DFT results

monoclinic HfO2 (P21/c), C on O's site next to interstitial F by PBE0 (remark: C_O–F_i(+1) can rearrange into a lower defect; C_O–F_i can rearrange into a lower defect) → metastable (1+/2+) level relative to the valence band maximum 3.23 eV